Calculated properties

Task: estimate the GGA-PBEsol result for ordered Cd₀.₅Zn₀.₅SnO₃ [R3] (+1% isotropic strain within the (101̄0) plane).
Answer: energy relative to the unstrained structure 1.372 meV/atom and mean in-plane stress (negative in compression) 2.004 GPa